{"compound": "(001)-oriented MnP-type NiSi surface", "space_group": "Pnma, No. 62", "system": "8.3 Å thick", "method": "PET-OMat-S (machine-learned potential)", "surface energy σ [J/m^2]": 1.81}